Relaxed structures from a DFT study of Al(N(CH3)3) adsorbed on Al-terminated Ni2Al3(10-11)

They can include metastable forms and reference structures, such as a clean host or a free molecule. Learned potentials proposed many of the starting structures, and made any amorphous part.

A slab (Al61C3H9NNi30), relaxed in rev-vdW-DF2 with the first 50 atoms held:
104
Lattice="11.7163 0 0 -5.5533 10.3166 0 0 0 27.5" pbc="T T F"
Al 5.361 1.13 6
Al 1.908 3.193 6
Al -1.546 5.256 6
Al 6.716 7.32 6
Al 3.262 9.383 6
Al 2.685 0.572 6.108
Al 8.154 1.882 6.054
Al -0.769 2.635 6.108
Al 4.7 3.946 6.054
Al 7.493 4.698 6.108
Al 1.246 6.009 6.054
Al 4.039 6.762 6.108
Al -2.208 8.072 6.054
Al 0.585 8.825 6.108
Al 6.055 10.136 6.054
Ni 9.837 0.777 7.418
Ni 6.383 2.841 7.418
Ni 2.929 4.904 7.418
Ni -0.524 6.967 7.418
Ni -3.978 9.031 7.418
Ni 7.162 0.221 7.528
Ni 3.708 2.284 7.528
Ni 0.254 4.348 7.528
Ni -3.2 6.411 7.528
Ni 5.063 8.474 7.528
Al 2.598 0.427 8.839
Al -0.856 2.49 8.839
Al 7.407 4.553 8.839
Al 3.953 6.617 8.839
Al 0.499 8.68 8.839
Al 5.391 1.179 8.892
Al 8.184 1.932 8.946
Al 1.937 3.243 8.892
Al 4.73 3.995 8.946
Al -1.517 5.306 8.892
Al 1.276 6.059 8.946
Al 6.746 7.369 8.892
Al -2.178 8.122 8.946
Al 3.292 9.433 8.892
Al 6.085 10.185 8.946
Ni 7.074 0.074 10.257
Ni 3.62 2.138 10.257
Ni 0.166 4.201 10.257
Ni -3.287 6.264 10.257
Ni 4.975 8.328 10.257
Ni 0.945 1.582 10.366
Ni 9.207 3.645 10.366
Ni 5.753 5.708 10.366
Ni 2.299 7.771 10.366
Ni -1.155 9.835 10.366
Al 4.662 3.856 11.637
Al 1.196 5.919 11.636
Al -2.263 7.983 11.635
Al 5.992 10.06 11.639
Al 2.603 0.444 11.7
Al 8.093 1.778 11.693
Al -0.838 2.511 11.711
Al 7.418 4.582 11.711
Al 3.965 6.63 11.701
Al 0.527 8.727 11.747
Al 5.407 1.219 11.792
Al 1.968 3.281 11.761
Al -1.494 5.342 11.761
Al 6.765 7.416 11.76
Al 3.318 9.465 11.798
Ni 2.185 7.579 13.148
Ni -1.272 9.643 13.139
Ni 9.884 0.876 13.226
Ni 0.86 1.404 13.18
Ni 6.448 2.932 13.218
Ni 9.108 3.478 13.176
Ni 5.639 5.548 13.178
Ni -0.488 7.027 13.249
Ni 2.992 4.965 13.256
Ni -3.953 9.115 13.255
Al 4.582 3.674 14.417
Al 1.105 5.745 14.415
Al -2.37 7.827 14.415
Al 5.877 9.905 14.419
Al 2.745 0.608 14.459
Al 5.372 1.099 14.53
Al -0.735 2.667 14.487
Al 1.913 3.164 14.459
Al 7.503 4.74 14.49
Al -1.564 5.232 14.467
Al 4.046 6.826 14.457
Al 6.69 7.309 14.457
Al 8.108 1.81 14.624
Al 0.534 8.746 14.568
Al 3.244 9.371 14.552
Al 7.095 0.103 16.225
H 5.17 1.34 18.199
H 6.665 2.312 18.206
N 6.966 0.218 18.284
H 8.821 1.225 18.415
H -0.258 9.242 18.384
H 1.327 8.434 18.521
C 6.175 1.426 18.634
H 3.367 9.765 18.551
C 8.338 0.334 18.838
C 0.748 9.32 18.816
H 6.107 1.527 19.731
H 8.296 0.416 19.938
H 0.682 9.374 19.916

A slab (Al61C3H9NNi30), relaxed in rev-vdW-DF2 with the first 50 atoms held:
104
Lattice="11.7163 0 0 -5.5533 10.3166 0 0 0 27.5" pbc="T T F"
Al 5.361 1.13 6
Al 1.908 3.193 6
Al -1.546 5.256 6
Al 6.716 7.32 6
Al 3.262 9.383 6
Al 2.685 0.572 6.107
Al 8.154 1.882 6.054
Al -0.769 2.635 6.107
Al 4.7 3.946 6.054
Al 7.493 4.698 6.107
Al 1.246 6.009 6.054
Al 4.039 6.762 6.107
Al -2.208 8.072 6.054
Al 0.585 8.825 6.107
Al 6.055 10.136 6.054
Ni 9.837 0.777 7.418
Ni 6.383 2.841 7.418
Ni 2.929 4.904 7.418
Ni -0.524 6.967 7.418
Ni -3.978 9.031 7.418
Ni 7.162 0.221 7.528
Ni 3.708 2.284 7.528
Ni 0.254 4.348 7.528
Ni -3.2 6.411 7.528
Ni 5.063 8.474 7.528
Al 2.598 0.427 8.839
Al -0.856 2.49 8.839
Al 7.407 4.553 8.839
Al 3.953 6.617 8.839
Al 0.499 8.68 8.839
Al 5.391 1.179 8.892
Al 8.184 1.932 8.946
Al 1.937 3.243 8.892
Al 4.73 3.995 8.946
Al -1.517 5.306 8.892
Al 1.276 6.059 8.946
Al 6.746 7.369 8.892
Al -2.178 8.122 8.946
Al 3.292 9.433 8.892
Al 6.085 10.185 8.946
Ni 7.074 0.074 10.257
Ni 3.62 2.138 10.257
Ni 0.166 4.201 10.257
Ni -3.287 6.264 10.257
Ni 4.975 8.328 10.257
Ni 0.945 1.582 10.366
Ni 9.207 3.645 10.366
Ni 5.753 5.708 10.366
Ni 2.299 7.771 10.366
Ni -1.155 9.835 10.366
Al 8.129 1.8 11.636
Al 4.652 3.861 11.648
Al 1.195 5.927 11.649
Al -2.268 8.011 11.636
Al 7.426 4.563 11.704
Al 3.973 6.651 11.73
Al 0.498 8.702 11.704
Al 5.987 10.022 11.674
Al 2.646 0.479 11.761
Al 5.442 1.22 11.766
Al -0.833 2.555 11.759
Al 1.958 3.279 11.777
Al -1.505 5.37 11.765
Al 6.782 7.394 11.756
Al 3.296 9.476 11.755
Ni 0.836 1.399 13.055
Ni 9.899 0.828 13.212
Ni 5.648 5.53 13.191
Ni 2.192 7.594 13.191
Ni -3.963 9.11 13.213
Ni 6.465 2.937 13.251
Ni 9.104 3.446 13.257
Ni 2.973 4.978 13.255
Ni -0.478 7.084 13.251
Ni -1.28 9.65 13.256
Al 7.97 1.516 14.381
Al 4.56 3.698 14.432
Al 7.568 4.85 14.439
Al 1.096 5.771 14.435
Al 6.585 7.399 14.441
Al -2.442 7.737 14.382
Al 0.683 8.962 14.439
Al 3.394 9.305 14.44
Al 5.28 1.166 14.462
Al 1.883 3.156 14.481
Al -1.475 5.201 14.46
Al 4.019 6.728 14.53
Al 2.623 0.512 14.628
Al -0.788 2.55 14.622
Al 6.015 10.071 14.67
Al 0.91 1.514 16.307
H 2.581 3.519 17.891
H 3.321 1.914 18.105
H 0.199 3.81 18.171
N 1.218 1.966 18.34
C 2.551 2.597 18.487
H -0.823 2.432 18.653
H 1.935 0.021 18.75
C 0.16 2.902 18.787
H 0.178 0.237 18.976
C 1.16 0.708 19.118
H 2.745 2.83 19.549
H 0.306 3.163 19.85
H 1.323 0.911 20.191

A slab (Al61C3H9NNi30), relaxed in rev-vdW-DF2 with the first 50 atoms held:
104
Lattice="11.7163 0 0 -5.5533 10.3166 0 0 0 27.5" pbc="T T F"
Al 5.361 1.13 6
Al 1.908 3.193 6
Al -1.546 5.256 6
Al 6.716 7.32 6
Al 3.262 9.383 6
Al 2.685 0.572 6.107
Al 8.154 1.882 6.054
Al -0.769 2.635 6.107
Al 4.7 3.946 6.054
Al 7.493 4.698 6.107
Al 1.246 6.009 6.054
Al 4.039 6.762 6.107
Al -2.208 8.072 6.054
Al 0.585 8.825 6.107
Al 6.055 10.136 6.054
Ni 9.837 0.777 7.418
Ni 6.383 2.841 7.418
Ni 2.929 4.904 7.418
Ni -0.524 6.967 7.418
Ni -3.978 9.031 7.418
Ni 7.162 0.221 7.528
Ni 3.708 2.284 7.528
Ni 0.254 4.348 7.528
Ni -3.2 6.411 7.528
Ni 5.063 8.474 7.528
Al 2.598 0.427 8.839
Al -0.856 2.49 8.839
Al 7.407 4.553 8.839
Al 3.953 6.617 8.839
Al 0.499 8.68 8.839
Al 5.391 1.179 8.892
Al 8.184 1.932 8.946
Al 1.937 3.243 8.892
Al 4.73 3.995 8.946
Al -1.517 5.306 8.892
Al 1.276 6.059 8.946
Al 6.746 7.369 8.892
Al -2.178 8.122 8.946
Al 3.292 9.433 8.892
Al 6.085 10.185 8.946
Ni 7.074 0.074 10.257
Ni 3.62 2.138 10.257
Ni 0.166 4.201 10.257
Ni -3.287 6.264 10.257
Ni 4.975 8.328 10.257
Ni 0.945 1.582 10.366
Ni 9.207 3.645 10.366
Ni 5.753 5.708 10.366
Ni 2.299 7.771 10.366
Ni -1.155 9.835 10.366
Al 8.129 1.8 11.636
Al 4.652 3.861 11.648
Al 1.195 5.927 11.649
Al -2.268 8.011 11.636
Al 7.426 4.563 11.704
Al 3.973 6.65 11.73
Al 0.498 8.702 11.704
Al 5.987 10.022 11.674
Al 2.645 0.479 11.76
Al 5.442 1.22 11.766
Al -0.833 2.555 11.759
Al 1.958 3.279 11.778
Al -1.505 5.37 11.765
Al 6.782 7.394 11.755
Al 3.296 9.476 11.755
Ni 0.836 1.399 13.055
Ni 9.899 0.828 13.212
Ni 5.648 5.53 13.191
Ni 2.192 7.594 13.191
Ni -3.963 9.109 13.212
Ni 6.464 2.937 13.251
Ni 9.104 3.445 13.257
Ni 2.973 4.978 13.255
Ni -0.478 7.084 13.251
Ni -1.281 9.649 13.256
Al 7.97 1.516 14.381
Al 4.56 3.699 14.432
Al 7.568 4.85 14.439
Al 1.096 5.77 14.435
Al 6.585 7.399 14.441
Al -2.442 7.737 14.382
Al 0.683 8.962 14.439
Al 3.394 9.305 14.44
Al 5.28 1.166 14.462
Al 1.883 3.156 14.482
Al -1.475 5.201 14.46
Al 4.02 6.728 14.529
Al 2.622 0.512 14.627
Al -0.788 2.55 14.623
Al 6.015 10.071 14.669
Al 0.91 1.515 16.308
H 2.701 3.416 17.881
H 3.32 1.765 18.133
H 0.339 3.882 18.126
N 1.223 1.974 18.339
C 2.597 2.51 18.493
H -0.782 2.588 18.621
C 0.231 2.99 18.758
H -3.76 10.306 18.791
H 0.054 0.335 18.99
C 1.066 0.737 19.137
H 2.795 2.748 19.553
H 0.384 3.261 19.818
H 1.23 0.946 20.208

A slab (Al61C3H9NNi30), relaxed in rev-vdW-DF2 with the first 50 atoms held:
104
Lattice="11.7163 0 0 -5.5533 10.3166 0 0 0 27.5" pbc="T T F"
Al 5.361 1.13 6
Al 1.908 3.193 6
Al -1.546 5.256 6
Al 6.716 7.32 6
Al 3.262 9.383 6
Al 2.685 0.572 6.107
Al 8.154 1.882 6.054
Al -0.769 2.635 6.107
Al 4.7 3.946 6.054
Al 7.493 4.698 6.107
Al 1.246 6.009 6.054
Al 4.039 6.762 6.107
Al -2.208 8.072 6.054
Al 0.585 8.825 6.107
Al 6.055 10.136 6.054
Ni 9.837 0.777 7.418
Ni 6.383 2.841 7.418
Ni 2.929 4.904 7.418
Ni -0.524 6.967 7.418
Ni -3.978 9.031 7.418
Ni 7.162 0.221 7.528
Ni 3.708 2.284 7.528
Ni 0.254 4.348 7.528
Ni -3.2 6.411 7.528
Ni 5.063 8.474 7.528
Al 2.598 0.427 8.839
Al -0.856 2.49 8.839
Al 7.407 4.553 8.839
Al 3.953 6.617 8.839
Al 0.499 8.68 8.839
Al 5.391 1.179 8.892
Al 8.184 1.932 8.946
Al 1.937 3.243 8.892
Al 4.73 3.995 8.946
Al -1.517 5.306 8.892
Al 1.276 6.059 8.946
Al 6.746 7.369 8.892
Al -2.178 8.122 8.946
Al 3.292 9.433 8.892
Al 6.085 10.185 8.946
Ni 7.074 0.074 10.257
Ni 3.62 2.138 10.257
Ni 0.166 4.201 10.257
Ni -3.287 6.264 10.257
Ni 4.975 8.328 10.257
Ni 0.945 1.582 10.366
Ni 9.207 3.645 10.366
Ni 5.753 5.708 10.366
Ni 2.299 7.771 10.366
Ni -1.155 9.835 10.366
Al 8.129 1.8 11.636
Al 4.653 3.861 11.649
Al 1.195 5.926 11.648
Al -2.267 8.011 11.635
Al 7.427 4.563 11.704
Al 3.973 6.65 11.73
Al 0.499 8.701 11.704
Al 5.987 10.022 11.674
Al 2.645 0.478 11.759
Al 5.443 1.22 11.766
Al -0.833 2.556 11.76
Al 1.959 3.279 11.779
Al -1.505 5.37 11.766
Al 6.782 7.394 11.755
Al 3.297 9.476 11.755
Ni 0.836 1.399 13.055
Ni 9.9 0.828 13.213
Ni 5.649 5.53 13.191
Ni 2.193 7.594 13.191
Ni -3.962 9.108 13.211
Ni 6.465 2.937 13.251
Ni 9.105 3.444 13.258
Ni 2.974 4.978 13.254
Ni -0.477 7.084 13.251
Ni -1.28 9.648 13.255
Al 7.97 1.515 14.382
Al 4.562 3.7 14.434
Al 7.569 4.849 14.439
Al 1.098 5.769 14.434
Al 6.586 7.398 14.44
Al -2.442 7.736 14.381
Al 0.684 8.963 14.439
Al 3.395 9.305 14.441
Al 5.279 1.166 14.461
Al 1.887 3.155 14.485
Al -1.473 5.2 14.461
Al 4.02 6.728 14.529
Al 2.622 0.511 14.623
Al -0.787 2.548 14.627
Al 6.018 10.07 14.669
Al 0.916 1.514 16.31
H 3.042 3.026 17.875
H 0.837 4.013 18.024
H 3.275 1.297 18.225
N 1.27 1.968 18.335
C 2.722 2.198 18.522
H -0.557 3.021 18.52
C 0.515 3.195 18.682
H -4.179 10.244 18.876
H -0.249 0.656 18.999
C 0.822 0.83 19.169
H 2.936 2.441 19.578
H 0.695 3.467 19.737
H 0.998 1.043 20.238

A slab (Al61C3H9NNi30), relaxed in rev-vdW-DF2 with the first 50 atoms held:
104
Lattice="11.7163 0 0 -5.5533 10.3166 0 0 0 27.5" pbc="T T F"
Al 5.361 1.13 6
Al 1.908 3.193 6
Al -1.546 5.256 6
Al 6.716 7.32 6
Al 3.262 9.383 6
Al 2.685 0.572 6.107
Al 8.154 1.882 6.054
Al -0.769 2.635 6.107
Al 4.7 3.946 6.054
Al 7.493 4.698 6.107
Al 1.246 6.009 6.054
Al 4.039 6.762 6.107
Al -2.208 8.072 6.054
Al 0.585 8.825 6.107
Al 6.055 10.136 6.054
Ni 9.837 0.777 7.418
Ni 6.383 2.841 7.418
Ni 2.929 4.904 7.418
Ni -0.524 6.967 7.418
Ni -3.978 9.031 7.418
Ni 7.162 0.221 7.528
Ni 3.708 2.284 7.528
Ni 0.254 4.348 7.528
Ni -3.2 6.411 7.528
Ni 5.063 8.474 7.528
Al 2.598 0.427 8.839
Al -0.856 2.49 8.839
Al 7.407 4.553 8.839
Al 3.953 6.617 8.839
Al 0.499 8.68 8.839
Al 5.391 1.179 8.892
Al 8.184 1.932 8.946
Al 1.937 3.243 8.892
Al 4.73 3.995 8.946
Al -1.517 5.306 8.892
Al 1.276 6.059 8.946
Al 6.746 7.369 8.892
Al -2.178 8.122 8.946
Al 3.292 9.433 8.892
Al 6.085 10.185 8.946
Ni 7.074 0.074 10.257
Ni 3.62 2.138 10.257
Ni 0.166 4.201 10.257
Ni -3.287 6.264 10.257
Ni 4.975 8.328 10.257
Ni 0.945 1.582 10.366
Ni 9.207 3.645 10.366
Ni 5.753 5.708 10.366
Ni 2.299 7.771 10.366
Ni -1.155 9.835 10.366
Al 4.675 3.864 11.636
Al 1.198 5.925 11.648
Al -2.259 7.99 11.649
Al 5.995 10.074 11.636
Al 2.598 0.449 11.704
Al 8.086 1.768 11.674
Al 3.972 6.627 11.704
Al 0.519 8.714 11.73
Al 5.396 1.223 11.755
Al -0.809 2.542 11.76
Al 1.988 3.283 11.766
Al 7.43 4.619 11.759
Al -1.496 5.342 11.779
Al 6.757 7.434 11.765
Al 3.328 9.457 11.755
Ni 9.098 3.463 13.056
Ni 9.853 0.856 13.212
Ni 6.445 2.891 13.211
Ni 2.194 7.593 13.191
Ni -1.262 9.658 13.191
Ni 0.819 1.396 13.256
Ni 3.01 5 13.251
Ni 5.65 5.509 13.257
Ni -0.481 7.041 13.255
Ni -3.932 9.147 13.251
Al 2.783 0.709 14.439
Al 5.493 1.052 14.44
Al 4.516 3.579 14.381
Al 1.106 5.763 14.433
Al 4.114 6.913 14.439
Al -2.357 7.834 14.435
Al 3.131 9.462 14.441
Al 5.82 9.8 14.382
Al 1.825 3.229 14.461
Al -1.57 5.219 14.486
Al 6.788 7.264 14.461
Al 0.566 8.791 14.529
Al -0.833 2.575 14.627
Al 7.473 4.612 14.623
Al 8.115 1.817 14.669
Al 9.171 3.579 16.309
H -0.577 5.266 17.902
H -2.866 6.043 18.051
H -0.188 3.559 18.228
N 9.47 4.043 18.34
C -0.821 4.402 18.536
H 7.553 4.92 18.528
C 8.604 5.19 18.698
H 9.759 2.014 18.858
H 8.074 2.588 18.979
C 9.123 2.858 19.157
H -0.633 4.648 19.596
H 8.753 5.465 19.756
H 9.274 3.073 20.23
